DFT results

[finite-field PBEsol] otherwise hydrogen-covered silicon (110) face, those unreacted Si-H bonds that were held in place (6 per cell) around the step BCl3(g) → BCl2* + Cl* (at two bonded surface atoms (bare Si and bare Si)), 1.3 nm² cell (remark: not checked against measurements; each bond is taken as a local mode): total infrared stretching intensity before the reaction step, polarised perpendicular to the surface = 43 km/mol
[finite-field PBEsol] Ge(100)-(2×1):H with one H bonded to each Ge of every dimer, those unreacted Ge-H bonds that were held in place (4 per cell) around the step Ge-H* + Hf(NMe2)4 → Ge-Hf(NMe2)3* + HNMe2, 1.3 nm² cell (remark: not checked against measurements; each bond is taken as a local mode): total infrared stretching intensity before the reaction step, polarised perpendicular to the surface = 102 km/mol
[finite-field PBEsol] amorphous SiO₂ slab bearing 4.1 OH per square nanometer of surface, those unreacted O-H bonds that were held in place (4 per cell) around the step O-H* + SiHCl3 → O-SiHCl2* + HCl, 1.5 nm² cell (remark: not checked against measurements; one small patch, and a learned potential made the glass; each bond is taken as a local mode): total infrared stretching intensity before the reaction step, polarised perpendicular to the surface = 33 km/mol
[finite-field PBEsol] β-Si3N4(0001) with 6.0 NH2 and 6.0 NH per nm², those unreacted N-H bonds that were held in place (16 per cell) around the step N-H* + HfCl4 → N-HfCl3* + HCl, 1.5 nm² cell (remark: not checked against measurements; the product may have lower forms; each bond is taken as a local mode): integrated molar absorption coefficient summed over their IR stretching bands (after the step, field normal to the surface) = 124 km/mol